First-principles data

Q: What does HLE16 give for AsB5BiP2Sb (space group P1)?
A: The mean electronic dielectric constant ε_∞ is 10.78 and the static refractive index n(0) averaged over directions is 3.284.

Q: What does GGA-PBEsol give for CdZn5Se4TeS (space group P3) (remark: doubtful)?
A: The mean electronic dielectric constant ε_∞ is 7.431 and the static refractive index n(0) averaged over directions is 2.726.

Q: What does GAM give for K2PdF3Br (space group Amm2) (remark: doubtful)?
A: The mean electronic dielectric constant ε_∞ is 2.745 and the static refractive index n(0) averaged over directions is 1.657.

Task: estimate the GGA-PBEsol result for Be2AlGaSi2N6 (space group P1).
Answer: mean electronic dielectric constant ε_∞ 4.799 and static refractive index n(0) averaged over directions 2.191